Simulation summary

crystal & functional & minimum Co-Co bond length between adsorbate and surface [angstrom] & smallest bond length between Co of the adsorbate and Al of the surface [angstrom] & intra-adsorbate Co–N bond length [angstrom] & intra-adsorbate N–O bond length [angstrom] \\
\hline
Co(NO) adsorbed on the Al/Co-terminated CoAl(110) surface & rev-vdW-DF2 & 2.24 & 2.55 & 1.64 & 1.17 \\